DFT results

Within r²SCAN+rVV10, Tl4Pm3ErS8 (thallium promethium erbium sulfide) (R-3m, No. 166) is found to have an Er–S nearest-neighbor distance of 2.74 Å, a Pm–S nearest-neighbor distance of 2.81 Å and a Tl–S nearest-neighbor distance of 3.21 Å.
BaBrCl2In (P2_1/m, No. 11) was studied in HSE, where its calculated band gap equals 4.0 eV.
Zn3Al9S16 (zinc aluminum sulfide) (R3m, No. 160) was studied in r²SCAN, where its Zn 3d partial density of states at the Fermi level per eV per Zn atom equals 0.002, its Al 3p partial density of states at the Fermi level per eV per Al atom equals 0.057 and its S 3p partial density of states at the Fermi level per eV per S atom equals 0.034.
Sr6Br5Cl7 (Amm2) was studied in r²SCAN+rVV10, where its average electron effective mass equals 0.43 m₀.